Simulation summary

a-InGaZnO4 (cooling rate 3 K/ps), In atom (bonded to 5 O at 2.07 to 2.26 Å), melt-quench model no. 8, without defects by r2SCAN with semicore states (remark: such values missed their lab check, which had only other elements; a learned potential made the glass; the sign means little, as η is near 1) => indium-115 quadrupolar coupling C_Q -172 MHz
amorphous In-Ga-Zn oxide (In:Ga:Zn = 1:1:2), In atom (bonded to 6 O at 2.07 to 2.38 Å), defect-free, quenched sample 6 by r2SCAN with semicore states (remark: such values missed their lab check, which had only other elements; a learned potential made the glass) => indium-115 quadrupolar coupling C_Q -284 MHz
amorphous oxide with a metal composition of In:Ga:Zn = 3:1:2, In atom (bonded to 5 O; 2.53 Å from the defect) at interstitial H (charge +1; as a hydroxyl; nearest metals Zn at 2.4 Å, In at 2.5 Å, Ga at 2.6 Å, Ga at 2.9 Å and In at 2.9 Å) by r2SCAN (remark: such values missed their lab check, which had only other elements; a learned potential made the glass; includes a lasting rearrangement of the glass) => indium-115 quadrupolar coupling C_Q 77 MHz, η (EFG) 0.89
amorphous InGaO_x (In/Ga = 1/1), In atom (bonded to 6 O; 2.80 Å from the defect) at an O vacancy holding one H (charge -1; as H on metal; the missing O was bonded to 3 In and 1 Ga; nearest metals Ga at 1.7 Å, In at 1.8 Å, In at 2.5 Å, Ga at 3.6 Å and Ga at 3.7 Å) by HSE06 on r2SCAN geometries (remark: such values missed their lab check, which had only other elements; a learned potential made the glass; metals trap two of the electrons, and in HSE06 such forms are almost never as stable as charge +1) => indium-115 quadrupolar coupling C_Q -185 MHz